First-principles data

- Nd4MgIr [F-43m, #216]: r2SCAN meta-GGA minimum neodymium–iridium bond distance d_min 2.91 Å, Mg–Mg nearest-neighbor distance 3.14 Å, minimum neodymium–magnesium bond distance d_min 3.44 Å
- Ag3SiSe4 [Pmn2_1, #31]: r2SCAN+rVV10 minimum silicon–selenium bond distance d_min 2.27 Å, minimum silver–selenium bond distance d_min 2.55 Å
- CuC2N8·H2O [C2/c, #15]: r2SCAN meta-GGA minimum oxygen–hydrogen bond distance d_min 0.97 Å, N–N nearest-neighbor distance 1.30 Å, minimum carbon–nitrogen bond distance d_min 1.33 Å, minimum copper–nitrogen bond distance d_min 1.99 Å
- C5H14AsF3O2P2 [P-1]: r2SCAN+rVV10 minimum carbon–hydrogen bond distance d_min 1.09 Å, minimum phosphorus–oxygen bond distance d_min 1.51 Å, minimum arsenic–fluorine bond distance d_min 1.76 Å
- C19H31ClN2O [P1, #1]: r2SCAN+rVV10 minimum hydrogen–nitrogen bond distance d_min 1.02 Å, minimum carbon–hydrogen bond distance d_min 1.08 Å, minimum carbon–oxygen bond distance d_min 1.23 Å, C–C nearest-neighbor distance 1.39 Å, minimum hydrogen–chlorine bond distance d_min 2.08 Å
- Sr2PdUO6 [C2/m, #12]: r2SCAN meta-GGA minimum uranium–oxygen bond distance d_min 1.98 Å, minimum palladium–oxygen bond distance d_min 2.02 Å, minimum strontium–oxygen bond distance d_min 2.43 Å
- ZrRu4Ga3 [R-3m]: r2SCAN meta-GGA minimum ruthenium–gallium bond distance d_min 2.55 Å, minimum zirconium–ruthenium bond distance d_min 2.69 Å
- Zr2Pt4AlSi3 [P-4m2, #115]: r2SCAN meta-GGA minimum platinum–silicon bond distance d_min 2.31 Å, minimum platinum–aluminum bond distance d_min 2.48 Å, minimum zirconium–silicon bond distance d_min 2.90 Å
- Rb3Fe2H9 [P6_3/mmc, #194]: r2SCAN meta-GGA minimum iron–hydrogen bond distance d_min 1.56 Å, minimum rubidium–hydrogen bond distance d_min 2.94 Å
- ScZr14Ti [Amm2, #38]: r2SCAN meta-GGA minimum zirconium–titanium bond distance d_min 2.98 Å, Zr–Zr nearest-neighbor distance 3.05 Å, minimum scandium–zirconium bond distance d_min 3.11 Å
- FeTiNbO6 [P42nm]: r2SCAN+U minimum titanium–oxygen bond distance d_min 1.96 Å, minimum niobium–oxygen bond distance d_min 1.97 Å, minimum iron–oxygen bond distance d_min 2.01 Å
- Sr6Ga2Bi [Immm, #71]: r2SCAN meta-GGA Ga–Ga nearest-neighbor distance 2.54 Å, minimum strontium–gallium bond distance d_min 3.24 Å, minimum strontium–bismuth bond distance d_min 3.53 Å
- TbPO4 [P21/c]: r2SCAN meta-GGA minimum phosphorus–oxygen bond distance d_min 1.53 Å, minimum terbium–oxygen bond distance d_min 2.34 Å
- V6FeSn [Pm-3]: r2SCAN meta-GGA V–V nearest-neighbor distance 2.25 Å, minimum vanadium–iron bond distance d_min 2.66 Å, minimum vanadium–tin bond distance d_min 2.72 Å
- Cs4KMg3F12 [Im-3m, #229]: r2SCAN meta-GGA minimum magnesium–fluorine bond distance d_min 1.88 Å, minimum potassium–fluorine bond distance d_min 2.49 Å, minimum cesium–fluorine bond distance d_min 3.09 Å
- Ti2Co21B6 [Fm-3m, #225]: r2SCAN meta-GGA minimum cobalt–boron bond distance d_min 2.06 Å, Co–Co nearest-neighbor distance 2.31 Å, minimum titanium–cobalt bond distance d_min 2.39 Å